formula, symmetry, system, theory, remark, result
α-Al2O3, R-3c, "F on O's site next to Y on Al's site, in its lowest form at each charge", DD-r2SCAN, not checked against measurements, "lowest eigenvalue of the elastic dipole tensor in charge state +1, with the Fermi level at the VBM (positive for lattice expansion) 20.2 eV; intermediate principal value of the elastic dipole tensor (positive = expansive) for charge state +1, Fermi level at the VBM 24.7 eV; P1 in the +1 charge state for EF = Ev (elastic dipole principal values ordered P1 ≥ P2 ≥ P3, positive for dilatation of the crystal) 27.2 eV"
wurtzite aluminum nitride, P6₃mc, "complex formed by Ga substituting for Al and Mg substituting for Al (Ga_Al–Mg_Al), charge 0, spin 1/2, about Cs symmetry, nucleus: Al with 4 N at 1.87 to 1.90 Å, 1.9 Å from the atom with the most spin, mean of 2 alike", PBEsol on HSE06 geometries, -, ²⁷Al quadrupolar coupling constant 4.49 MHz; net spin within the atom's Voronoi cell 0.000 electrons